Calculated properties

Crystal  System  Theory  Remark  Result
bare C54-TiSi2(001)  Ti atom (in C6H18N3Ti; bonded to 3 N and H, and to 2 Si of the surface) of reacted TiCp(NMe2)3 (split into C6H18N3Ti (on Si and Ti) and C5H5 (on Ti)), coverage 0.64 per nm²  PBEsol ΔSCF on r2SCAN+rVV10 geometries  its lab check passed, but had no case like this; the thin slab distorts; the surface is metastable, as it has a lower form; other products may be lower; less sure for a transition metal in a compound  Ti 2p3/2 chemical shift referenced to the substrate's own Ti 2p3/2 line 1.06 eV
clean anatase-TiO2(101) slab  surface Ti atom (bonded to 5 O, and to O of the adsorbate; 0.7 Å below the adsorbate-free surface's top heavy atom) beside intact adsorbed hexafluoroacetylacetone (enol), surface coverage 0.86 nm⁻²  PBEsol ΔSCF on r2SCAN+rVV10 geometries  its lab check passed, but had no case like this; at best metastable, as a reacted form is lower; less sure, as electrons probably drifted into a level that the hole pulls down; less sure for a transition metal in a compound  Ti 2p3/2 chemical shift referenced to the substrate's own Ti 2p3/2 line -0.05 eV
adsorbate-free Mo(110)  Ti atom (in I3Ti; bonded to 3 I, and to 4 Mo of the surface) of reacted TiI4 (split into I3Ti (on Mo) and I (on Mo)), surface coverage 0.89 nm⁻²  PBEsol ΔSCF on r2SCAN+rVV10 geometries  not checked against measurements; other products may be lower; less sure for a transition metal in a compound  core-level Ti 2p3/2 binding-energy shift (relative to Ti bonded to 4 I in gaseous titanium tetraiodide, after adding the adsorbate-free surface's work function) -4.33 eV
pristine TiN(100)  surface Ti atom (bonded to 5 N, and to Cl of the adsorbate; level with the adsorbate-free surface's top heavy atom; one of 4 alike) beside intact adsorbed WCl5, surface coverage 0.86 nm⁻²  PBEsol ΔSCF on r2SCAN+rVV10 geometries  its lab check passed, but had no case like this  Ti 2p3/2 chemical shift referenced to the substrate's own Ti 2p3/2 line 0.06 eV
hydroxylated monoclinic HfO2(-111), with 2.3 terminal OH and 2.3 bridging OH per nm²  Ti atom (in C6H15O3Ti; bonded to 3 O, and to 2 O of the surface) of the adsorbed product of the step O-Ti(OiPr)3* + H2O → O-Ti(OH)(OiPr)2* + iPrOH (earlier: Ti(OiPr)4 binds at O-H and loses OiPr as iPrOH), coverage 0.76 per nm²  HSE06 ΔSCF on r2SCAN+rVV10 geometries  not checked against measurements; the product may have lower forms; less sure for a transition metal in a compound  core-level Ti 2p3/2 binding-energy shift (relative to Ti bonded to 4 O in gaseous Ti(OiPr)4) 0.22 eV
(2×2)-O/Ru(0001) (0.25 ML, hcp hollow)  Ti atom (bonded to 4 F, and to O of the surface) of intact adsorbed TiF4, surface coverage 0.99 nm⁻²  RPBE ΔSCF on r2SCAN+rVV10 geometries  not checked against measurements; a bond of the surface opens; less sure for a transition metal in a compound  XPS chemical shift of Ti 2p3/2 vs. Ti bonded to 4 F in TiF4(g) (adsorbate-free surface work function added) -5.46 eV
clean NiSi(010) (Pnma setting, b the shortest axis)  Ti atom (bonded to 4 O, and to 2 Ni of the surface) of intact adsorbed Ti(OMe)4, surface coverage 0.89 nm⁻²  PBEsol ΔSCF on r2SCAN+rVV10 geometries  not checked against measurements; the thin slab distorts; the surface is metastable, as it has a lower form; partly dissociated, with a bond stretched by over 18%; less sure for a transition metal in a compound  core-level Ti 2p3/2 binding-energy shift (relative to Ti bonded to 4 O in gaseous Ti(OMe)4, after adding the adsorbate-free surface's work function) -2.18 eV
amorphous InGaZnO4 with 6.9 OH per nm²  Ti atom (in C6H15O3Ti; bonded to 3 O, and to 2 O of the surface) of the adsorbed product of the step O-Ti(OiPr)3* + H2O → O-Ti(OH)(OiPr)2* + iPrOH (earlier: Ti(OiPr)4 binds at O-H and loses OiPr as iPrOH), coverage 0.86 per nm²  r2SCAN ΔSCF on r2SCAN+rVV10 geometries  not checked against measurements; one small patch, and a learned potential made the glass; the surface is metastable, as it has a lower form; the product may have lower forms; less sure for a transition metal in a compound  core-level Ti 2p3/2 binding-energy shift (relative to Ti bonded to 4 O in gaseous Ti(OiPr)4) -0.06 eV; initial-state part of the Ti 2p3/2 shift (relative to Ti bonded to 4 O in gaseous Ti(OiPr)4) 0.87 eV; final-state (screening) part of the Ti 2p3/2 shift (relative to Ti bonded to 4 O in gaseous Ti(OiPr)4) -0.93 eV
clean monoclinic ZrO2(-111) surface  Ti atom (bonded to 4 N, and to 2 O of the surface) of intact adsorbed Ti(NMe2)4, surface coverage 0.75 nm⁻²  PBEsol ΔSCF on r2SCAN+rVV10 geometries  not checked against measurements; less sure for a transition metal in a compound  core-level Ti 2p3/2 binding-energy shift (relative to Ti bonded to 4 N in gaseous Ti(NMe2)4) 0.83 eV
adsorbate-free Cu(111)  Ti atom (bonded to 4 O) of intact adsorbed Ti(OiPr)4, surface coverage 0.67 nm⁻²  RPBE ΔSCF on r2SCAN+rVV10 geometries  not checked against measurements; less sure for a transition metal in a compound  core-level Ti 2p3/2 binding-energy shift (relative to Ti bonded to 4 O in gaseous Ti(OiPr)4, after adding the adsorbate-free surface's work function) -1.14 eV